First-principles data

With MACE-MPA-0 (machine-learned potential), we obtain for monoclinic Y3Sc5O4 [C2] a ΔEf of -1.96 eV per atom.

Calculations on triclinic LiAgIn2SeS3 [P1] with DFT (r2SCAN) yield a ΔEf of -0.85 eV per atom.

With DFT-LDA, we obtain for Mg2LaAs2 [P-3m1] a ΔEf of -0.97 eV per atom.

With DFT (PBEsol), we obtain for triclinic RbCdYBr5Cl [P1] a ΔEf of -1.71 eV per atom.

Calculations on In3S2 [R-3m] with rev-vdW-DF2 yield a ΔEf of -0.52 eV per atom.

Calculations on orthorhombic Ag2HgSiS2Se2 [Fmm2] with hybrid DFT (HSE06) yield a ΔEf of -0.39 eV per atom.

Measurements on TiB2 (P6/mmm) find a formation enthalpy of -324.1 kJ/mol (hexagonal). Calculations on AlB2-type TiB2 [P6/mmm] with DFT (r2SCAN) yield a ΔEf of -1.12 eV per atom.

With AM05, we obtain for Sc4TeSe5 [C2] a ΔEf of -1.61 eV per atom.